Computed values

- SrYCuSe2S (space group #63): r2SCAN shifted to the HSE06 gap refractive index at 589 nm (along a) 2.73, refractive index at 589 nm (along b) 2.66, refractive index at 589 nm (along c) 2.70
- TiNb2Rh (space group P4mm): DFT (r2SCAN) states at the Fermi level 0.65 per eV per atom
- La-Ga-Sn compound LaGaSn (space group #156): DFT (r2SCAN) computed band gap with spin-orbit coupling 0.00 eV
- La-Sn-Bi compound La2SnBi (space group #63): r2SCAN+rVV10 elastic constant (C44) 14.7 GPa, elastic constant (C55) 64.4 GPa, elastic constant (C66) 21.8 GPa